Calculated properties

We ran PBEsol at r2SCAN's lattice on the vacancy-aluminum pair (VZn–AlZn) in zinc-blende ZnS (F4̄3m) (charge -1, Cs symmetry, local vibrational mode: the 3rd highest of 5 found about its light atoms) (remark: the defect has a further local mode, which wasn't calculated) and found that its harmonic vibrational frequency (64-site supercell, single k-point) is 399 cm-1.

We ran HSE06 on r2SCAN geometries on one Ag interstitial in FSG (SiOF) with 7% F (q = +1, cell-to-cell mean) (remark: not checked against measurements; the glass is a bond-switching model) and found that its ΔE‡ for 10 Å migration from the lowest-energy site is 0.51 eV.

When the reaction Si(CH₃)₂(NH₂)-NHSiH₃ + HF + H₃PO₄ (aq, Si-N cleavage, SiCN cluster model) (3 more waters included explicitly, 1 mol dm⁻³ etchant with its components already associated, proceeds associatively) is calculated with LC-ωPBE-D3(BJ)/SMD//B3LYP-D4 (remark: this method missed its lab check), the G_rel of the reactant complex (RC) at 25 °C, with the infinitely separated reactants set to zero is -32.8 kJ/mol, the G(TS1) − G(separated reactants) for Si–F bond formation with H transfer at 25 °C is 0.8 kJ/mol, the relative free energy ΔG of the adduct IM1 at 25 °C (separated reactants taken as zero) is -22.8 kJ/mol, the second-intermediate free energy referenced to the free reactants (adduct, 25 °C) is -45.4 kJ/mol and the Gibbs free energy of the product complex relative to the separated reactants at 25 °C is -52.7 kJ/mol.

We ran rev-vdW-DF2 with HSE06 band edges on cadmium incorporated on the gallium sublattice (CdGa) in AlGaSb₂ (P4̄m2) (ordered alloy, elemental reference states for all atomic chemical potentials) (remark: not checked against measurements) and found that its energy of defect formation with the Fermi level at the gap centre is 0.57 eV and its q minimizing the formation energy E_f(q) at EF = Eg/2 above the VBM is -1 e.

We ran DFT (PBEsol) on interstitial Co in cubic BAs (F-43m) (in the lowest form on its migration path) (remark: not checked against measurements) and found that its isotropic elastic dipole in charge state +1 with the Fermi level at the VBM (positive for lattice expansion) is 8.0 eV.

We ran r2SCAN+rVV10 on diamond(100)-(2×1), with one H on each dimer atom, after replacing 7.9 H per nm² by Br (1.01 nm² cell) (remark: from a provisional projection) and found that its mean ICOHP in the starting surface of the carbon–carbon back bonds that remain intact, surface C subsequently bonded to 1 added Br is -10.07 eV and its back-bond strength as mean ICOHP after modification, intact C–C bonds of surface C bonded to 1 added Br is -10.16 eV.

When an O atom (bonded to 3 In; to 4 In without the defect; 3.22 Å from the defect) at an O vacancy holding two H (charge +2; as one H on metal and a hydroxyl; the missing O was bonded to 1 In, 2 Ga and 1 Zn; nearest metals Ga at 1.7 Å, Zn at 2.0 Å, In at 2.2 Å, Ga at 2.9 Å and In at 3.8 Å) in a-In–Ga–Zn–O with cation ratio In:Ga:Zn = 2:1:1 is calculated with LAK on r2SCAN geometries (remark: such values missed their lab check; a learned potential made the glass), the ¹⁷O C_Q is 2.05 MHz.

When manganese diffusion by exchange with a vacancy in AlSc (Pm3̄m) (substitutional on the Al site, paired with V_Al) is calculated with PBEsol on r2SCAN geometries, the μ(Mn) in the lowest-energy state is 0 μ_B.

When an O atom (bonded to 2 In and 2 Zn; 2.98 Å from the defect) at an O vacancy (charge +2; the missing O was bonded to 2 In and 2 Zn; nearest metals Zn at 2.2 Å, In at 2.5 Å, Zn at 2.6 Å, In at 2.6 Å and Zn at 3.3 Å) in In-Zn-O in the amorphous phase (In:Zn at. ratio 1:2) is calculated with LAK on r2SCAN geometries (remark: such values missed their lab check; a learned potential made the glass), the ¹⁷O C_Q is 2.57 MHz.

We ran r2SCAN meta-GGA on an N vacancy near the interface of SiO2 on GaN(1-100) (6.2 Å into the GaN from interface 1, at a site bonded to 4 Ga) (remark: one site in one model; the same calculation in HSE06 missed its lab check) and found that its U_eff = E(q+1) + E(q−1) − 2E(q) at q = +2 is -0.01 eV, its U_eff = E(q+1) + E(q−1) − 2E(q) at q = +1 is 2.38 eV and its U_eff = E(q+1) + E(q−1) − 2E(q) at q = 0 is 0.23 eV.

When the gas-phase dissociative electron attachment e⁻ + Y(OH)(OEt)2 → Y(OH)(OEt) + OEt⁻ is calculated with PBE0-D3(BJ)//ωB97X-D3(BJ) (remark: not checked against measurements), the thermodynamic threshold energy at 0 K is 3.01 eV.

We ran DFT (PBEsol) on tetragonal P42/nmc Hf₀.₅Zr₀.₅O₂ with Ga substituting 3.12% of the cation sites and F substituting 1.56% of the anion sites (cell and ions relaxed to zero stress, single Zr₁₆Hf₁₅GaO₆₃F SQS cell) (remark: not checked against measurements) and found that its average high-frequency dielectric constant ε∞ is 5.31.

We ran HISS on a germanium vacancy (V_Ge) in the vicinity of the Ge(001)-SiO₂ interface (3.4 Å into Ge from interface 1, 4-fold Ge-coordinated site) (remark: one site in one model; a nearby site is lower; a lower state of another sort isn't counted; not converged with the cell's size; the same calculation in HSE06 missed its lab check) and found that its trap energy ET − EV for the 0/-1 transition, referenced to the Ge valence band is 0.15 eV.

We ran r2SCAN molecular dynamics on the recoil ejection of F from the surface of reconstructed m-HfO₂(001) (initially bare) with 0.9 per nm² of O→2 F substitutions (8.717 eV F recoil perpendicular to and away from the surface, outermost site, 2 F–Hf surface bonds, cell area 1.06 nm², 0 K, one run) (remark: the fragment may still share charge with the slab where its flight was stopped) and found that its PE gain (t = 5.85 fs) is 1.08 eV, its PE gain (t = 12.29 fs) is 2.77 eV, its PE gain (t = 18.37 fs) is 3.93 eV, its PE gain (t = 26.67 fs) is 4.98 eV, its PE gain (t = 36.1 fs) is 5.68 eV and its PE gain (t = 46.57 fs) is 6.07 eV.

When an O atom (bonded to 4 Zn at 1.87 to 2.06 Å) in amorphous Ga-Zn oxide (Ga:Zn = 1:2) (defect-free, quenched sample 4) is calculated with HSE06 on r2SCAN geometries (remark: such values missed their lab check; a learned potential made the glass), the ¹⁷O C_Q is -2.82 MHz.

When a Ga atom (with a share of the trapped electrons; neighbours O at 1.81, 1.96 and 1.99 Å; nearest metal Ga at 2.59 Å; 1.46 Å from the defect) at an O vacancy with one H 2.8 Å away (charge -1; as H on metal; the missing O was bonded to 2 Ga and 1 Zn; the metals nearest to the vacant site are Ga at 1.5 Å, Ga at 1.5 Å, Zn at 2.6 Å, Ga at 3.5 Å and Zn at 3.5 Å) in amorphous Ga-Zn oxide (Ga:Zn = 2:1) is calculated with r2SCAN meta-GGA (remark: such values missed their lab check; a learned potential made the glass; metals trap two of the electrons), the C_Q (e²qQ/h) of ⁷¹Ga is -30.9 MHz and the EFG asymmetry parameter η is 0.34.

When the band of the Hf-O stretch of O bonded to Hf and two La (one mode per cell) at the reacting site after the step HfCl4 → HfCl3* + Cl* on bare hexagonal La₂O₃(0001) (cell covering 1.2 square nanometres) is calculated with rev-vdW-DF2 (remark: other bonds also changed, which the equation doesn't show; the product may have lower forms), the average length of the stretching bonds is 1.922 angstrom.

We ran r2SCAN ΔSCF on HSE06 geometries on a Ga atom (bonded to 3 N at 1.95 to 2.00 Å; 1.9 Å from the defect's centre; 4.1 Å into the GaN from the interface at the N face (000-1) of GaN) at an N vacancy (charge 0; spin moment 1 μB; 3.6 Å into the GaN from the interface at the N face (000-1) of GaN) in a stack of pseudomorphic Al₀.₂₅Ga₀.₇₅N layer on a GaN(0001) substrate (remark: atoms' shifts narrowly missed their lab check; one small model of the interface; the alloy is an ordered stand-in; the mean of any spin-split line; includes a move of the unpaired electrons, which photoemission may not show) and found that its ΔEB(Ga 2p) relative to the same atom in the defect-free system is -0.23 eV.

We ran r2SCAN with HSE06 band edges on a Na-on-Sc substitution in cubic Sc2O3 (8a site, CN = 6 (O), d_avg = 2.12 Å) (remark: the carriers may be the host's own; a charge may not be stable; the host's gap may be too narrow; the carriers probably lie mostly on the host's atoms) and found that its charge-state transition level (+2/0) referenced to the VBM is 0.51 eV and its charge-state transition level (+2/0) under the CBM is 5.18 eV.

When HCO on ZrSi₂(021) (axes c < a < b), Si termination is calculated with optB88-vdW//rev-vdW-DF2 (remark: the same calculation in rev-vdW-DF2 missed its lab check), the E_form (ref. CH₄(g), H₂O(g), H₂(g)) is 1.08 eV.

We ran r2SCAN meta-GGA on amorphous Ta₅₀C₂₅N₂₅ with one Ta atom replaced by Sb (site average) (remark: not checked against measurements; a learned potential made the glass; only 1 site gave a value; sites were chosen for an easy hop of the host's atom) and found that its activation barrier for a jump into an adjacent vacant Ta site is 0.65 eV.

When the etch step (*O)2SiF2 + HF(g) + NH3(g) → (*O)SiF3 + *OH + NH3(g) (HF breaking the Si-O back bond, with NH3 as the proton's relay) on α-quartz SiO₂(0001) with a surface F density of 9.7 nm⁻² (computational cell spanning 1.44 nm² in the surface plane) is calculated with HSE06-D3(BJ)//r2SCAN+rVV10 (remark: r2SCAN+rVV10 missed its lab check on barriers; a barrierless path may exist; a better way to the gas may need less; a higher saddle may lie on the way; the saddle covers only a later part of the step), the maximum energy increase from any state to any later state along the reaction path, counting desorption is 0.80 eV.

We ran r2SCAN meta-GGA on an O atom (bonded to 2 In and 1 Zn; 2.94 Å from the defect) at an O vacancy (charge 0; the missing O was bonded to 2 In and 1 Ga; nearest metals In at 1.6 Å, Ga at 1.7 Å, In at 2.4 Å, Zn at 3.3 Å and In at 3.6 Å) in a-In–Ga–Zn–O with cation ratio In:Ga:Zn = 5:1:6 (remark: not checked against measurements; a learned potential made the glass; it may ionize in a larger cell; with the core hole its sign may differ) and found that its O 1s XPS binding energy shift (initial-state approximation) referenced to the mean of all O sites in the defect-free film is 0.03 eV and its initial-state oxygen 1s core-electron binding energy minus that of the same atom without the defect is 0.25 eV.

We ran r2SCAN meta-GGA on Si3Ge (P-4m2) with Ga on 0.521% of the Si sites (1.9×10²⁰ cm⁻³) (ordered alloy, periodic array of neutral dopants, site beside 2 Si and 2 Ge, at the undoped r2SCAN lattice, site symmetry mm2, no spin-orbit coupling) (remark: not checked against measurements; another form is close in energy, and other methods may prefer it) and found that its energy of the conduction valley at 0.33 of the way from Γ to Z relative to the band edge in the undoped host is 0.189 eV and its doping-induced change in the energy of the electron valley at 0.33 along the Γ→Z line above the conduction band edge is 0.001 eV.

When antipolar orthorhombic (Pbca) ZrO2 with Sc on 12.5% of the cation sites and compensating vacancies on 3.12% of the O sites (clamped to the polar phase's (001) plane at 0% biaxial strain, in its own lowest orientation, one quasi-random Zr28Sc4O62 cell) is calculated with HSE06 on r2SCAN+rVV10 geometries (remark: not checked against measurements), the ΔE_HOMO relative to the polar Pca2_1 film, aligned at the anions is -0.10 eV and the conduction-band offset relative to the polar Pca21 film (anion-aligned) is -0.06 eV.

When a Cl atom (in Cl3W; bonded to W, and to 2 Rh of the surface) of the adsorbed product of the step WCl4* → WCl3* + Cl* (earlier: WCl5 dissociates at its bond to Cl) on adsorbate-free Rh (111) facet (adsorbed at a surface density of 1.01 × 10¹⁴ per cm²) is calculated with r2SCAN ΔSCF on r2SCAN+rVV10 geometries (remark: not checked against measurements; the product may have lower forms), the Cl 2p3/2 BE shift (after adding the work function of the surface without adsorbates, reference: Cl attached to H in HCl vapor) is -3.41 eV, the Cl 2p3/2 BE shift, initial-state part (adsorbate-free surface WF added, reference: Cl bonded to H in gas-phase HCl) is 1.21 eV and the Cl 2p3/2 BE shift due to final-state effects, referenced to Cl bound to H in HCl vapor (WF of the adsorbate-free surface added to the BE) is -4.62 eV.

We ran r2SCAN molecular dynamics on one impact of a neutral 50 eV Ar atom on Si(100)-(2×1), with one F on each dimer atom (incident along the normal, on a line that passes 1.28 Å from F 1.5 Å above the top and 1.26 Å from Si at the top, slab at 0 K) (remark: one trajectory, not a mean) and found that its residual kinetic energy of the retained atoms when the run ends at 546 fs is 9.33 eV, its potential energy change at the end of the simulation (546 fs) is 19.39 eV and its E_diss (damping into the surrounding solid, end of the 546 fs run) is 17.96 eV.

When the wurtzite polymorph of Zn₀.₆₇Mg₀.₃₃O with Se substituting for 4.17 of every 100 anions (stress-free, single Zn₃₂Mg₁₆O₄₆Se₂ special quasirandom structure, collective polarization reversal through the hexagonal-BN-like intermediate) is calculated with r2SCAN+rVV10 (remark: this method missed its lab check; real films switch at far lower fields), the intrinsic coercive field from max. dE/dP along the path, forward switching is 12.2 MV/cm and the intrinsic coercive field from the maximum slope of the switching path, backward is 11.2 MV/cm.

When the reaction Ir(hfac)(CO)2(g) + 9/2 H2(g) + 3/2 O2(g) → Ir(s) + CF3CHO(g) + CO2(g) + 3 CO(g) + CH4(g) + H2O(g) + 3 HF(g) (hfac: hexafluoroacetylacetonate) is calculated with rev-vdW-DF2 (remark: this method missed its lab check, putting depositions too far uphill), the reaction energy (electronic) is -6.41 eV, the Gibbs free energy of reaction at 200 °C and 1 bar partial pressure of each gas is -8.72 eV, the Gibbs free energy of reaction at 300 °C and 1 bar partial pressure of each gas is -9.28 eV and the Gibbs free energy of reaction at 400 °C and 1 bar partial pressure of each gas is -9.84 eV.

We ran r2SCAN+rVV10 on a free-standing (10-10) film of 10 cation layers cut from α (corundum, R-3c) Ga2O3 (indexed on a 5.0 × 5.0 × 13.4 Å cell, with 7 H2O taken up on each face per 67 Å² cell) (remark: not checked against measurements; some molecules are loosely bound and turn easily; sensitive to the arrangement of H) and found that its effective coordination number (ECN) in cation layer 7, counting from the face with higher E_vac is 5.7, its effective coordination number (ECN) in cation layer 8, counting from the face with higher E_vac is 5.7, its effective coordination number (ECN) in cation layer 9, counting from the face with higher E_vac is 5.7 and its effective coordination number (ECN) in cation layer 10, counting from the face with higher E_vac is 5.7.

We ran LC-ωPBE-D3(BJ)/SMD//B3LYP-D4 on the aqueous oxidation of the Si-H bond of Si(OSiH3)3-H (a cluster model of silicon's native oxide) by Br2 (3 further explicit waters, etchant at 1 mol/L, one-step oxidation) (remark: this method missed its lab check; the change with temperature is unreliable) and found that its log10 of the pseudo-first-order Eyring rate constant per bond in s⁻¹ at 80 °C and 1 mol/L etchant is 1.6.

When the gas-phase dissociative ionization e⁻ + AlMe2(OSiMe3) → AlMe2 + OSiMe3⁺ (rearranged) + 2 e⁻ is calculated with CCSD(T)//ωB97X-D3(BJ) (remark: not checked against measurements), the thermodynamic threshold energy at 0 K is 12.00 eV.